DFT results

compound  system  method  remark  O extraction energy from the stoichiometric interface (μ_O from O2 at 0 K, no correction applied) [eV per O removed]
polar o-phase (Pca21) Hf0.5Zr0.5O2 (111) layer between two grounded Rh (111) contacts  6 cation planes thick, ordered alloy, fcc Rh strained to fit the film, abrupt single-domain model, polarization counted from cubic fluorite, with 1 O removed for each outermost cation at its top interface, polarized toward the top interface  r2SCAN+rVV10  not checked against measurements; includes any change in the interface's reconstruction  3.98